Calculated properties

lead tin zinc selenide PbSnZnSe₃ (I4mm)
functional: DFT-PBEsol
lowest optical phonon at the zone centre (negative if imaginary): -106.1 cm⁻¹

Ca4FeNi2C5 (C2/m), +3% biaxial strain in the (001) plane, other dimensions held
functional: DFT-HSE06
remark: not the ground state
computed band gap: 0.0 eV